Simulation summary

Calculations on rock-salt HfC (Fm-3m) (-3% uniaxial strain along [001]) with r²SCAN yield a DOS within ~0.2 eV of E$_{F}$ of 0.121 states/eV per atom, an energy relative to the unstrained structure of 18.57 meV atom⁻¹ and a uniaxial stress (+ tensile, − compressive) of -16.77 GPa.

Calculations on SnGe (F-43m) with DFT-LDA yield a DOS within ~0.2 eV of E$_{F}$ of 0.044 states/eV per atom.

Calculations on Sn$_{2}$Si$_{2}$CGe$_{3}$ (#160) (at 2 GPa) with r²SCAN yield a DOS within ~0.2 eV of E$_{F}$ of 0.168 states/eV per atom.

With r²SCAN, we obtain for LiHg2Si2 (P4/mbm) a DOS within ~0.2 eV of E$_{F}$ of 0.361 states/eV per atom.

Calculations on HfMo2 (Fd-3m) with GGA-PBE yield a DOS within ~0.2 eV of E$_{F}$ of 0.534 states/eV per atom.

Calculations on CuAgZr$_{4}$ (#12) (+2.25% uniaxial strain along [010]) with LDA (VWN) yield a DOS within ~0.2 eV of E$_{F}$ of 0.682 states/eV per atom.

With GGA-PBEsol, we obtain for CuIr (#65) a DOS within ~0.2 eV of E$_{F}$ of 0.989 states/eV per atom and a mean magnitude of the group velocity on the Fermi surface of 4.214 10⁵ m/s.

Calculations on hcp rhodium (#194) with GGA-PBE yield a DOS within ~0.2 eV of E$_{F}$ of 1.736 states/eV per atom.